Q: What does r2SCAN meta-GGA give for DyNiGe (Pnma) (remark: 4f moments left out)?
A: The magnetization M is 0.00 Bohr magnetons per atom.

Q: What does r2SCAN+rVV10 give for BaSm₂Te₄ (Pnma)?
A: The volumetric mass density is 6.16 g/cm^3 and the formation energy ΔE_cp relative to the most competing phases is -19 meV atom⁻¹.

Task: estimate the an optimally tuned hybrid (PBE-based, with a spin-orbit correction) result for PbZrO4 (I41/a).
Answer: calculated E_g,dir − E_g,fund (OT hybrid functional) 0.00 eV

Q: What does r2SCAN meta-GGA give for NaNi₃O₅ (Pnma)?
A: The cell volume per atom is 9.9 Å^3/atom.